Simulation summary

formula  system  method  d_min(Ga–As) [angstrom]  Ga-As bond length (max) [angstrom]  Ga–C(ads) bond length [angstrom]
bare GaAs(110)  surface Ga atom (bonded to 3 As, and to C of the adsorbate; 0.3 Å below the adsorbate-free surface's top heavy atom) beside intact adsorbed AlMe3, coverage 0.74 per nm²  r2SCAN+rVV10  2.46  2.48  2.07